Simulation summary

| Crystal | Symmetry | Functional | Result |
|---|---|---|---|
| Ag3ZnGa7 | C2/m | r2SCAN | electrons per atom (filled shells, Ga 4p) 2.2; band centre from the Fermi level (filled shells, Ga 4p) -3.74 eV |
| Ag2 In1 Sc2 | P4/mbm | r2SCAN | electrons per atom (filled shells, Sc 3d) 1.8; band centre from the Fermi level (filled shells, Sc 3d) -1.76 eV; electrons per atom (filled shells, Ag 4d) 9.7; band centre from the Fermi level (filled shells, Ag 4d) -5.58 eV; electrons per atom (filled shells, In 5s) 1.3; band centre from the Fermi level (filled shells, In 5s) -5.71 eV |
| Br5 Pd1 Sr1 | C2/c | r²SCAN+rVV10 | electrons per atom (filled shells, Pd 4d) 8.7; band centre from the valence band top (filled shells, Pd 4d) -3.38 eV; electrons per atom (filled shells, Br 4p) 5.4; band centre from the valence band top (filled shells, Br 4p) -2.57 eV |
| Zr2CdIn | Cmmm | r2SCAN | electrons per atom (filled shells, In 5p) 2.5; band centre from the Fermi level (filled shells, In 5p) -2.53 eV |
| Cr2RhTe6 | P-31m | r²SCAN+rVV10 | electrons per atom (filled shells, Cr 3d) 4.9; band centre from the Fermi level (filled shells, Cr 3d) -1.93 eV; electrons per atom (filled shells, Rh 4d) 8.3; band centre from the Fermi level (filled shells, Rh 4d) -2.62 eV; electrons per atom (filled shells, Te 5s) 1.8; band centre from the Fermi level (filled shells, Te 5s) -11.14 eV |
| Ba3B6O11F2 | P21 | r2SCAN | electrons per atom (filled shells, Ba 5p) 5.9; band centre from the valence band top (filled shells, Ba 5p) -10.20 eV; electrons per atom (filled shells, B 2p) 1.1; band centre from the valence band top (filled shells, B 2p) -5.53 eV; electrons per atom (filled shells, O 2p) 5.0; band centre from the valence band top (filled shells, O 2p) -3.18 eV |
| F5 O1 Pb1 V1 | Pbcm | r2SCAN | electrons per atom (filled shells, Pb 6s) 1.9; band centre from the valence band top (filled shells, Pb 6s) -4.34 eV; electrons per atom (filled shells, Pb 6p) 0.6; band centre from the valence band top (filled shells, Pb 6p) -3.64 eV; electrons per atom (filled shells, V 3d) 2.7; band centre from the valence band top (filled shells, V 3d) -3.88 eV |
| Ba1 Fe1 O6 Po1 | C2 | r²SCAN+U | electrons per atom (filled shells, O 2p) 5.0; band centre from the valence band top (filled shells, O 2p) -2.47 eV |
| Y2CuAuAl6 | P4mm | r2SCAN | electrons per atom (filled shells, Y 4d) 2.2; band centre from the Fermi level (filled shells, Y 4d) -2.22 eV; electrons per atom (filled shells, Cu 3d) 9.7; band centre from the Fermi level (filled shells, Cu 3d) -3.90 eV; electrons per atom (filled shells, Au 5d) 9.5; band centre from the Fermi level (filled shells, Au 5d) -5.98 eV |
| C12H12N2S2 | P21 | r²SCAN+rVV10 | electrons per atom (filled shells, S 3p) 3.7; band centre from the valence band top (filled shells, S 3p) -3.27 eV |
| Al1 Ba2 S5 Sn1 | Cmc21 | r²SCAN+rVV10 | electrons per atom (filled shells, Ba 5p) 6.0; band centre from the Fermi level (filled shells, Ba 5p) -12.95 eV; electrons per atom (filled shells, Al 3p) 1.6; electrons per atom (filled shells, Sn 5s) 1.5; band centre from the Fermi level (filled shells, Sn 5s) -6.53 eV; electrons per atom (filled shells, Sn 5p) 1.8 |
| HgC3NH4Cl2 | P-1 | r²SCAN+rVV10 | electrons per atom (filled shells, N 2p) 3.6; band centre from the valence band top (filled shells, N 2p) -4.24 eV; electrons per atom (filled shells, H 1s) 0.7; band centre from the valence band top (filled shells, H 1s) -5.20 eV; electrons per atom (filled shells, Hg 5d) 9.9; band centre from the valence band top (filled shells, Hg 5d) -5.48 eV |
| O4 Sb1 Sn1 | Cmmm | r2SCAN | electrons per atom (filled shells, Sb 5p) 1.2; band centre from the valence band top (filled shells, Sb 5p) -6.82 eV; electrons per atom (filled shells, O 2p) 5.0; band centre from the valence band top (filled shells, O 2p) -5.11 eV |
| B6 Co1 Lu2 | Pbam | r2SCAN | electrons per atom (filled shells, Lu 5d) 2.2; band centre from the Fermi level (filled shells, Lu 5d) -4.30 eV; electrons per atom (filled shells, Lu 4f) 14; band centre from the Fermi level (filled shells, Lu 4f) -4.13 eV; electrons per atom (filled shells, Co 3d) 7.7; band centre from the Fermi level (filled shells, Co 3d) -2.53 eV |
| Y3Ru2Tl | P4/mmm | r2SCAN | electrons per atom (filled shells, Tl 6p) 2.1; band centre from the Fermi level (filled shells, Tl 6p) -1.99 eV |
| Al(OH)2Br·2H2O | C2/c | r²SCAN+rVV10 | electrons per atom (filled shells, Al 3p) 0.7; band centre from the valence band top (filled shells, Al 3p) -4.15 eV; electrons per atom (filled shells, O 2p) 5.1; band centre from the valence band top (filled shells, O 2p) -3.57 eV; electrons per atom (filled shells, H 1s) 0.4; band centre from the valence band top (filled shells, H 1s) -6.47 eV |
| Al4 Mn3 Rh1 | P2/m | r2SCAN | electrons per atom (filled shells, Mn 3d) 5.8; band centre from the Fermi level (filled shells, Mn 3d) -2.40 eV; electrons per atom (filled shells, Rh 4d) 8.5; band centre from the Fermi level (filled shells, Rh 4d) -3.17 eV; electrons per atom (filled shells, Al 3p) 2.4; band centre from the Fermi level (filled shells, Al 3p) -3.89 eV |
| Ca2 La1 Zn4 | Immm | r2SCAN | electrons per atom (filled shells, La 5d) 2.9; band centre from the Fermi level (filled shells, La 5d) -1.71 eV; electrons per atom (filled shells, La 4f) 0.2; band centre from the Fermi level (filled shells, La 4f) -1.16 eV; electrons per atom (filled shells, Zn 3d) 10; band centre from the Fermi level (filled shells, Zn 3d) -7.28 eV |
| Ca3 Cu4 O12 Ra2 Tl2 | I4/mmm | r²SCAN+U | electrons per atom (filled shells, Tl 6s) 1.0; band centre from the valence band top (filled shells, Tl 6s) -6.98 eV; electrons per atom (filled shells, Tl 6p) 0.7; band centre from the valence band top (filled shells, Tl 6p) -4.58 eV; electrons per atom (filled shells, Cu 3d) 9.2; band centre from the valence band top (filled shells, Cu 3d) -4.14 eV |
| Ca4Au3Si | Pmm2 | r2SCAN | electrons per atom (filled shells, Au 5d) 9.8; band centre from the Fermi level (filled shells, Au 5d) -4.82 eV; electrons per atom (filled shells, Si 3p) 3.9; band centre from the Fermi level (filled shells, Si 3p) -1.85 eV |
| Au1 Ba3 Rh1 | P21/m | r2SCAN | electrons per atom (filled shells, Ba 5p) 6.0; band centre from the Fermi level (filled shells, Ba 5p) -13.95 eV; electrons per atom (filled shells, Rh 4d) 9.1; band centre from the Fermi level (filled shells, Rh 4d) -1.73 eV; electrons per atom (filled shells, Au 5d) 9.9; band centre from the Fermi level (filled shells, Au 5d) -4.42 eV |
| As2 Ge1 Se4 | R-3m | r²SCAN+rVV10 | electrons per atom (filled shells, Se 4p) 4.3; band centre from the valence band top (filled shells, Se 4p) -3.22 eV |
| Y8Ge3BiTe4 | R-3m | r²SCAN+rVV10 | electrons per atom (filled shells, Y 4d) 2.0; electrons per atom (filled shells, Ge 4s) 1.4; band centre from the Fermi level (filled shells, Ge 4s) -8.19 eV; electrons per atom (filled shells, Ge 4p) 3.3; band centre from the Fermi level (filled shells, Ge 4p) -1.75 eV; electrons per atom (filled shells, Bi 6s) 1.5 |
| NaLuAs2O7 | C2 | r2SCAN | electrons per atom (filled shells, Lu 5d) 1.2; band centre from the valence band top (filled shells, Lu 5d) -2.73 eV; electrons per atom (filled shells, Lu 4f) 14; band centre from the valence band top (filled shells, Lu 4f) -1.15 eV; electrons per atom (filled shells, As 4s) 0.5; band centre from the valence band top (filled shells, As 4s) -8.25 eV |